Task: estimate the MACE-MPA-0 (machine-learned potential) result for LaCeIr<sub>2</sub>Ga<sub>6</sub> [Amm2] (+2% biaxial strain in the (001) plane) (remark: without LO-TO splitting).
Answer: highest optical phonon frequency at Γ 241 1/cm

Task: estimate the PET-OMAD-S (machine-learned potential) result for ZrZnAg [I4mm] (remark: without LO-TO splitting).
Answer: highest optical phonon frequency at Γ 190 1/cm

Task: estimate the HSE06 hybrid DFT result for MgGdPtGe2 [I-4m2] (remark: without LO-TO splitting).
Answer: highest optical phonon frequency at Γ 315 1/cm

Q: What does PET-MAD-S 1.6 (machine-learned potential) give for Be<sub>2</sub>Hg<sub>2</sub>Se<sub>3</sub>Te [R3m] (remark: without LO-TO splitting)?
A: The highest optical phonon frequency at Γ is 558 1/cm.